DFT results

Formula  Space group  Theory  Result
Sc2Zr4In3C3  C2/c  r²SCAN  5p orbital population per In atom (occupied states) 2.3; E_F-referenced center of mass of the occupied In 5p partial DOS -2.04 eV; 2p orbital population per C atom (occupied states) 3.3; E_F-referenced center of mass of the occupied C 2p partial DOS -2.82 eV
ZnMnSiO₅  P-1, #2  r2SCAN+U  3d orbital population per Zn atom (occupied states) 9.9; occupied Zn 3d band center relative to the valence band maximum -4.57 eV; 3d orbital population per Mn atom (occupied states) 4.7; occupied Mn 3d band center relative to the valence band maximum -4.07 eV; 3p orbital population per Si atom (occupied states) 0.9; occupied Si 3p band center relative to the valence band maximum -4.72 eV
C₁₄H₁₈CdO₁₂S₂  P-1, #2  r2SCAN+rVV10  2p orbital population per O atom (occupied states) 4.8; occupied O 2p band center relative to the valence band maximum -4.04 eV; 3p orbital population per S atom (occupied states) 2.4; occupied S 3p band center relative to the valence band maximum -4.95 eV
Rb2NaNbSe4  Fddd  r2SCAN+rVV10  4p orbital population per Rb atom (occupied states) 6.0; occupied Rb 4p band center relative to the valence band maximum -10.35 eV; 4d orbital population per Nb atom (occupied states) 4.0; 4p orbital population per Se atom (occupied states) 4.8; occupied Se 4p band center relative to the valence band maximum -1.36 eV
Sc₆O  Pnma, #62  r²SCAN  3d orbital population per Sc atom (occupied states) 1.8; E_F-referenced center of mass of the occupied Sc 3d partial DOS -0.99 eV; 2p orbital population per O atom (occupied states) 5.0; E_F-referenced center of mass of the occupied O 2p partial DOS -6.58 eV
Sc3RuGa2AlGe2  Amm2  r²SCAN  4p orbital population per Ge atom (occupied states) 3.2; E_F-referenced center of mass of the occupied Ge 4p partial DOS -3.20 eV
cubic RbClO₄  -  r²SCAN  4p orbital population per Rb atom (occupied states) 6.0; occupied Rb 4p band center relative to the valence band maximum -8.18 eV; 3p orbital population per Cl atom (occupied states) 1.4; occupied Cl 3p band center relative to the valence band maximum -6.98 eV; 2p orbital population per O atom (occupied states) 4.7; occupied O 2p band center relative to the valence band maximum -2.56 eV
BaPt₂Se₃  P4₁2₁2, #92  r2SCAN+rVV10  5p orbital population per Ba atom (occupied states) 6.0; occupied Ba 5p band center relative to the valence band maximum -13.31 eV; 5d orbital population per Pt atom (occupied states) 8.8; occupied Pt 5d band center relative to the valence band maximum -2.85 eV; 4p orbital population per Se atom (occupied states) 4.6; occupied Se 4p band center relative to the valence band maximum -3.15 eV
Tl3Co2Br8  P-1  r2SCAN+U+rVV10  6s orbital population per Tl atom (occupied states) 1.9; E_F-referenced center of mass of the occupied Tl 6s partial DOS -3.55 eV; 6p orbital population per Tl atom (occupied states) 0.9; 3d orbital population per Co atom (occupied states) 7.3; E_F-referenced center of mass of the occupied Co 3d partial DOS -3.36 eV; 4p orbital population per Br atom (occupied states) 5.4
SrLaCrO₄  I4mm, #107  r2SCAN+U  5d orbital population per La atom (occupied states) 1.2; occupied La 5d band center relative to the valence band maximum -3.34 eV; 4f orbital population per La atom (occupied states) 0.2; occupied La 4f band center relative to the valence band maximum -2.52 eV; 3d orbital population per Cr atom (occupied states) 4.1; occupied Cr 3d band center relative to the valence band maximum -2.39 eV
Ba₂PaO₃N  Immm, #71  r²SCAN  2p orbital population per O atom (occupied states) 4.9; occupied O 2p band center relative to the valence band maximum -3.26 eV; 2p orbital population per N atom (occupied states) 4.0; occupied N 2p band center relative to the valence band maximum -1.89 eV
KAgCl₂  Cmcm, #63  r2SCAN+rVV10  3p orbital population per K atom (occupied states) 6.0; occupied K 3p band center relative to the valence band maximum -12.61 eV; 4d orbital population per Ag atom (occupied states) 9.9; occupied Ag 4d band center relative to the valence band maximum -2.08 eV; 3p orbital population per Cl atom (occupied states) 5.7; occupied Cl 3p band center relative to the valence band maximum -2.65 eV
Ta₆Nb₅W  Immm, #71  r²SCAN  5d orbital population per Ta atom (occupied states) 4.0; E_F-referenced center of mass of the occupied Ta 5d partial DOS -1.71 eV; 4d orbital population per Nb atom (occupied states) 4.3; E_F-referenced center of mass of the occupied Nb 4d partial DOS -1.72 eV; 5d orbital population per W atom (occupied states) 5.0; E_F-referenced center of mass of the occupied W 5d partial DOS -1.95 eV
Ag₂ZnNiF₆  P-1, #2  r2SCAN+U  4d orbital population per Ag atom (occupied states) 10; occupied Ag 4d band center relative to the valence band maximum -0.42 eV; 3d orbital population per Zn atom (occupied states) 10; occupied Zn 3d band center relative to the valence band maximum -3.87 eV; 3d orbital population per Ni atom (occupied states) 8.1; occupied Ni 3d band center relative to the valence band maximum -2.28 eV
K₄La₃ScS₈  R-3m, #166  r2SCAN+rVV10  3p orbital population per K atom (occupied states) 6.0; occupied K 3p band center relative to the valence band maximum -12.55 eV; 5d orbital population per La atom (occupied states) 1.8; 4f orbital population per La atom (occupied states) 0.2; occupied La 4f band center relative to the valence band maximum -0.68 eV; 3d orbital population per Sc atom (occupied states) 1.5
CaRhGeSi₂  I4mm, #107  r²SCAN  4d orbital population per Rh atom (occupied states) 8.5; E_F-referenced center of mass of the occupied Rh 4d partial DOS -3.38 eV; 4s orbital population per Ge atom (occupied states) 1.5; E_F-referenced center of mass of the occupied Ge 4s partial DOS -8.70 eV; 4p orbital population per Ge atom (occupied states) 3.1; E_F-referenced center of mass of the occupied Ge 4p partial DOS -3.45 eV
C₃H₁₄F₂N₂O₁₃S₂U₂  P2₁, #4  r2SCAN+rVV10  3p orbital population per S atom (occupied states) 1.2; occupied S 3p band center relative to the valence band maximum -5.91 eV; 2p orbital population per F atom (occupied states) 5.5; occupied F 2p band center relative to the valence band maximum -3.14 eV
Cs₂K₂HgBi₂  R-3m, #166  r2SCAN+rVV10  5p orbital population per Cs atom (occupied states) 6.0; occupied Cs 5p band center relative to the valence band maximum -9.61 eV; 3p orbital population per K atom (occupied states) 6.0; occupied K 3p band center relative to the valence band maximum -14.81 eV; 5d orbital population per Hg atom (occupied states) 9.9; occupied Hg 5d band center relative to the valence band maximum -7.14 eV
LaAg₃Al₂  P6/mmm, #191  r²SCAN  3p orbital population per Al atom (occupied states) 2.4; E_F-referenced center of mass of the occupied Al 3p partial DOS -3.02 eV
Nb₂VRu₅B₂  P4/mbm, #127  r²SCAN  2p orbital population per B atom (occupied states) 2.5; E_F-referenced center of mass of the occupied B 2p partial DOS -4.79 eV
C36H28CuN2O2  P-1  r2SCAN+rVV10  2p orbital population per C atom (occupied states) 2.8; occupied C 2p band center relative to the valence band maximum -5.33 eV; 2p orbital population per O atom (occupied states) 4.7; occupied O 2p band center relative to the valence band maximum -4.46 eV
MgCuZn₄  Pmma, #51  r²SCAN  3d orbital population per Cu atom (occupied states) 9.8; E_F-referenced center of mass of the occupied Cu 3d partial DOS -3.48 eV; 3d orbital population per Zn atom (occupied states) 10; E_F-referenced center of mass of the occupied Zn 3d partial DOS -7.72 eV
TlCaGaO₄  Cmcm, #63  r²SCAN  6s orbital population per Tl atom (occupied states) 0.8; occupied Tl 6s band center relative to the valence band maximum -5.00 eV; 6p orbital population per Tl atom (occupied states) 0.7; occupied Tl 6p band center relative to the valence band maximum -2.41 eV; 4s orbital population per Ga atom (occupied states) 0.5; occupied Ga 4s band center relative to the valence band maximum -4.75 eV
CaY₃Pt₄  Pm, #6  r²SCAN  4d orbital population per Y atom (occupied states) 2.0; E_F-referenced center of mass of the occupied Y 4d partial DOS -2.81 eV; 5d orbital population per Pt atom (occupied states) 9.1; E_F-referenced center of mass of the occupied Pt 5d partial DOS -3.29 eV
GeTaS₂  P6₃/mmc, #194  r²SCAN  4s orbital population per Ge atom (occupied states) 1.8; E_F-referenced center of mass of the occupied Ge 4s partial DOS -7.50 eV; 4p orbital population per Ge atom (occupied states) 2.1; E_F-referenced center of mass of the occupied Ge 4p partial DOS -3.13 eV; 5d orbital population per Ta atom (occupied states) 4.0; 3p orbital population per S atom (occupied states) 4.4
Hf2NiGe2  C2/m  r²SCAN  4p orbital population per Ge atom (occupied states) 3.1; E_F-referenced center of mass of the occupied Ge 4p partial DOS -3.94 eV
CsKBr₂F₂  I4mm, #107  r2SCAN+rVV10  5p orbital population per Cs atom (occupied states) 5.9; occupied Cs 5p band center relative to the valence band maximum -5.80 eV; 3p orbital population per K atom (occupied states) 6.0; occupied K 3p band center relative to the valence band maximum -11.62 eV; 4p orbital population per Br atom (occupied states) 5.0; occupied Br 4p band center relative to the valence band maximum -1.94 eV
HgBrF5  C2/c  r2SCAN+rVV10  5d orbital population per Hg atom (occupied states) 9.9; occupied Hg 5d band center relative to the valence band maximum -4.58 eV; 4p orbital population per Br atom (occupied states) 3.3; occupied Br 4p band center relative to the valence band maximum -4.13 eV; 2p orbital population per F atom (occupied states) 5.5; occupied F 2p band center relative to the valence band maximum -3.29 eV
Ba₂PdIn₇  P-4m2, #115  r²SCAN  5p orbital population per In atom (occupied states) 2.3; E_F-referenced center of mass of the occupied In 5p partial DOS -2.74 eV
BaPuO₂(TeO₃)₂  C2/m, #12  r2SCAN+rVV10  5p orbital population per Ba atom (occupied states) 5.9; occupied Ba 5p band center relative to the valence band maximum -10.65 eV; 6d orbital population per Pu atom (occupied states) 1.6; occupied Pu 6d band center relative to the valence band maximum -3.85 eV; 5f orbital population per Pu atom (occupied states) 4.8; occupied Pu 5f band center relative to the valence band maximum -1.69 eV
Sc₂Rh₃In₂  R-3m, #166  r²SCAN  5p orbital population per In atom (occupied states) 2.1; E_F-referenced center of mass of the occupied In 5p partial DOS -2.97 eV
NiMnVS4  Imma  r²SCAN  3p orbital population per S atom (occupied states) 4.7; E_F-referenced center of mass of the occupied S 3p partial DOS -3.87 eV